DFT results

Within r²SCAN+rVV10, AlN:Mg,Si (8.33 and 8.33 cat%, respectively), layered hexagonal structure with the layers fixed flat (epitaxial constraint: wurtzite-phase (0001), biaxial strain -1%, single quasirandom configuration, Al40Mg4Si4N48) is found to have an effective coordination number of nitrogen of 3.4 and an average length of bonds to N of 1.798 Å. Within r²SCAN+rVV10, rs-AlN with 16.7 cation% B and 16.7 cation% Lu (no applied stress, one SQS realization with cell contents Al32B8Lu8N48) is found to have an effective coordination number of nitrogen of 3.1 and an average length of bonds to N of 1.784 Å. Within r²SCAN+rVV10, GaN:Zn,W (6.25 and 2.08 cat%, respectively), layered hexagonal structure with the layers fixed flat (no applied stress, one SQS realization with cell contents Ga44Zn3WN48) is found to have an effective coordination number of nitrogen of 3.5 and an average length of bonds to N of 1.939 Å. Within r²SCAN+rVV10, AlN:Be,Sn (25 and 25 cat%, respectively), layered hexagonal structure with the layers fixed flat (no applied stress, one SQS realization with cell contents Al24Be12Sn12N48) is found to have an effective coordination number of nitrogen of 3.4 and an average length of bonds to N of 1.887 Å. GaN:Ca,Hf (16.7 and 16.7 cat%, respectively), layered hexagonal structure with the layers fixed flat (epitaxial constraint: wurtzite-phase (0001), biaxial strain 0%, single quasirandom configuration, Ga32Ca8Hf8N48) was studied in r²SCAN+rVV10, where its effective coordination number of nitrogen equals 3.1 and its average length of bonds to N equals 1.938 Å. Within r²SCAN+rVV10, GaN:Zn,Mo (37.5 and 12.5 cat%, respectively), layered hexagonal structure with the layers fixed flat (no applied stress, one SQS realization with cell contents Ga24Zn18Mo6N48) (remark: an electronic state is unsure) is found to have an effective coordination number of nitrogen of 3.7 and an average length of bonds to N of 1.963 Å. layered hexagonal (held flat) AlN with Zn on 16.7% of the cation sites and Ti on 16.7% of the cation sites (clamped to the wurtzite phase's (0001) plane at -3% biaxial strain, one quasi-random Al32Zn8Ti8N48 cell) was studied in r²SCAN+rVV10, where its effective coordination number of nitrogen equals 3.3 and its average length of bonds to N equals 1.797 Å.